Simulation summary

Formula; System; Method; Remark; Result
reaction MoHCp(CO)3* → MoH(CO)3* + (Cp)* on Mo(110) precovered with 1.7 (Cp) per nm²; 1.75 nm² surface supercell; r2SCAN+rVV10//rev-vdW-DF2; "the same calculation in rev-vdW-DF2 missed its lab check on clean surfaces' barriers; only an estimate, as no saddle converged"; transition-state level on the energy profile, with the gas-phase reactant as zero -3.18 eV
solid Zr(C15H28N3)(NMe2)3 (C15H28N3 has SMILES CN(C)C(=NC1CCCCC1)[N-]C1CCCCC1); molecular crystal, space group P21/c, Z = 4 in the primitive cell, hypothetical structure based on the Ti analogue; r2SCAN+rVV10//rev-vdW-DF2; the same calculation in rev-vdW-DF2 missed its lab check on differences between like compounds; "static energy of sublimation ΔE_sub, phonons and molecular vibrations excluded 151.3 kJ/mol; Δ_subH at 298 K (approximated by static Δ_subE − 2RT) 146.3 kJ/mol"